First-principles data

[r2SCAN] (0001)-oriented aluminum oxide surface (P3₁21), 5.5 Å thick film: electron affinity = 3.0 eV [measured: Al2O3 (amorphous): electron affinity 3 eV]
[PBE+D3(BJ)] ZrSn₃Se₈ (P-3m1), 2D form, number of layers: 1: electron affinity = 5.7 eV
[LDA] WMoSe₄ (Pmma), 2D form, 2-layer stack: electron affinity = 4.2 eV
[HSE06@PBE] InGaSe₂ (P-3m1), 2D form, 2-layer stack: electron affinity = 4.1 eV
[PBE+D3(BJ)] BiSbTe₃ (C2/m), 2D form, number of layers: 1: electron affinity = 4.2 eV
[revPBE] (11-20)-oriented Y₂CH₂ surface (P-3m1), 7.3 Å thick film: electron affinity = 2.1 eV
[PBE+D3(BJ)] (001)-oriented CdAs surface (Pbca), 12.2 Å thick film: electron affinity = 4.1 eV
[WC] (11-20)-oriented InAl₂AsSb₂ surface (P3m1), 4.4 Å thick film: electron affinity = 3.8 eV